| Formula | Space group | Case | Theory | Density of states within about 0.2 eV of the Fermi energy [states/eV per atom] |
|---|---|---|---|---|
| (11-20)-oriented Mg2Au4AgAl surface | R-3m | 9.1 Å thick film | r²SCAN | 0.314 |
| RuGeSi | P4/nmm | (001) surface, 21.5 Å film | mBEEF | 0.327 |